Calculated properties

## SrCo2GeP in I4mm, No. 107, (100)-oriented surface, 3.8 Å thick film
DFT-HSE06 results
remark: doubtful: it includes the strain energy of another functional's geometry
surface energy: 1.4 J/m²

## TaNb2C3 in C2/m, No. 12, point defect V_Nb^{×} (site 3 of 3), 36-atom host supercell
DFT-r2SCAN results
mean outward shift of the defect site's first shell of neighbours: 0.035 Å
largest shift of a host atom: 0.125 Å

## silicon pyrophosphate (SiP2O7) in P2_1/c, No. 14, point defect Ga_Si, 1 of 4 replaced
r2SCAN+D3(BJ) results
net spin moment of the cell: 0.921 μB
largest spin moment on one atom: 0.075 μB

## RuTlOCl4, neutral Tl vacancy in a sheet, 28-atom cell, from the pure elements
DFT-HSE06 results
remark: doubtful: it includes the strain energy of another functional's geometry
defect formation energy: 2.1 eV

## MgHgZnTe3 in Cm, No. 8, (010)-oriented surface, 6.7 Å thick film
HSEsol results
electron affinity: 3.5 eV

## ScHfTaO6 in P4_2nm, No. 102, point defect V_Sc^{×}, 36-site supercell, all Δμ = 0 relative to the elemental phases
DFT-HSE06 results
remark: doubtful: it includes the strain energy of another functional's geometry
defect formation energy: 16.2 eV

## SrMg6Zn4 in P-6m2, No. 187, point defect Mg_i^{×}, 33-atom host supercell
LAK results
density of states within about 0.4 eV of the Fermi level: 0.334 states/eV per atom

## RhTeBr in P2_1/m, No. 11, atomically thin sheet, 2L
rVV10 results
cleavage energy: 0.4 J/m²

## Cd2OS in I-42d, No. 122, (110)-oriented surface, 7.7 Å thick film
vdW-DF3-opt1 results
ionization potential: 6.0 eV

## ZrNb2C2, thin film exposing the (100) face, approximately 10 Å thick, indexed in the ordered unit cell, with B on the outermost C sites
DFT-r2SCAN results
density of states within about 0.2 eV of the Fermi level: 0.490 states/eV per atom

## Mg4ZnSe5 in I-4m2, (100) surface, 8.3 Å film
BLYP results
computed band gap: 2.7 eV

## CuAl7 in P4/mmm, No. 123, point defect Mn_Cu, 1 of 8 replaced
DFT-r2SCAN results
density of states within about 0.4 eV of the Fermi level: 0.355 states/eV per atom
spin polarisation near the Fermi level: -2.07 %
largest spin moment on one atom: 3.309 μB

## Lu2Pt10AsP in I4/mmm, No. 139
WC results
computed band gap: 0.0 eV

## Pt7ZnSi2 in I4/mmm, No. 139, point defect Ni_Pt (11-fold site), 1 of 21 replaced
SG4 results
density of states within about 0.4 eV of the Fermi level: 0.443 states/eV per atom

## Ag2AuGaF6 in C2/m, No. 12
HISS results
computed smallest direct gap: 3.889 eV

## Hf4NiSi in P4/mcc, No. 124
r2SCAN-L results
density of states within about 0.4 eV of the Fermi level: 0.942 states/eV per atom

## SnAsSe3 in P6_3mc, No. 186
DFT-r2SCAN results
computed band gap: 0.0 eV

## CdSiSb2 in I-42d, (110) surface, 9.0 Å film
TASK results
ionization potential: 4.8 eV

## CrMoCN in P3m1, (11-20) surface, 4.2 Å film
DFT-HSE06 results
remark: doubtful: it includes the strain energy of another functional's geometry
surface energy: 3.1 J/m²

## palladium(III) oxide (Pd2O3) in Cmmm, No. 65, point defect V_Pd^{×} (site 2 of 3), Pd-rich limit, 30-atom supercell
DFT-r2SCAN results
defect formation energy: 3.7 eV

## NbCo3Ni3Al in Amm2, No. 38, point defect Ga_Al, 1 of 4 replaced
HISS results
remark: doubtful: the cells may be in different spin or electronic states, so their differences needn't come from the stated change
density of states within about 0.4 eV of the Fermi level: 0.289 states/eV per atom
spin polarisation near the Fermi level: -5.01 %
net spin moment of the cell: 21.54 μB
largest spin moment on one atom: 2.149 μB

## MgSn7O8 in Amm2, No. 38, atomically thin sheet, layer number N = 1
r2SCAN+D3(BJ) results
remark: doubtful
ionization potential: 5.4 eV

## Sr4SiGeO8 in Cmmm, No. 65
DFT (LDA) results
remark: doubtful
hole mass (harmonic mean over directions): 1.315 m_e

## AgIn3 in P-6m2, No. 187, (11-20)-oriented surface, 6.5 Å thick film
AM05 results
remark: doubtful: it includes the strain energy of another functional's geometry
surface energy: 0.5 J/m²